Within r2SCAN+rVV10, a free-standing (101) slab of polar orthorhombic (Pca21) Hf0.5Zr0.5O2 with 8 cation layers (polar along c, Hf and Zr ordered in alternate layers, after adsorption of 3 H2O on each face of the 37 Å² cell) (remark: not checked against measurements; includes the effect of the field from its faces' net charge; it may have no barrier to the lower form; only metastable) is found to have a slab energy in excess of the bulk crystal and free H2O at 0 K, divided by the total area of both surfaces of 0.105 J m⁻², an E_form from bulk monoclinic P21/c and free molecular H2O at 0 K of 68.9 meV per cation and an excess energy over the most stable geometry identified for the same slab of 28 meV per cation.

Within one-shot HSE06 on r2SCAN+rVV10 orbitals and geometries, a free-standing (-101) film of 4 cation layers cut from monoclinic (P21/c) HfO2 (bare) (remark: not checked against measurements; the film left that phase as it relaxed, and what it became depends on the search) is found to have a slab energy in excess of the bulk crystal divided by the total area of both surfaces of 1.409 J m⁻² and a relative energy with the bulk monoclinic (P21/c) phase set to zero of 762.6 meV per cation.